Calculated properties

The reaction OH* + FC6H4NH2 → C6H5FN* + H2O on a-SiO2 with a surface OH coverage of 4.1 per nm² (in-plane cell area 1.45 nm²) was studied in r2SCAN+rVV10 (remark: one patch of a glass that a learned potential made; the slab has a lower form), where its length of the Si-N bond created by the reaction, measured in the product equals 1.70 Å. The reaction N-H* + SiMe3Cl → N-SiMe3* + HCl (first ligand exchange) on β-Si3N4(0001) with 6.0 NH2 and 6.0 NH per nm² (1.50 nm² cell) was studied in r2SCAN+rVV10, where its Si-N internuclear distance across the new bond in the optimized product structure equals 1.72 Å. The reaction Si-H* + SiMe3(NMe2) → Si-NMe2* + SiHMe3 (SiMe3(NMe2) = (dimethylamino)trimethylsilane) on 2×1-reconstructed Si(100) with both atoms of each dimer terminated by one H apiece (in-plane cell area 1.18 nm²) was studied in r2SCAN+rVV10, where its length of the Si-N bond created by the reaction, measured in the product equals 1.73 Å.